DFT results

mBEEF run on Ag6InSn (Cmmm), 1 + 1 superlattice (remark: doubtful: it includes the strain energy of another functional's geometry) finished: formation energy per atom = -0.04 eV/atom
DFT (PBEsol) run on Ca2Pt2Al (No. 71) finished: volume per atom = 20.8 Å^3/atom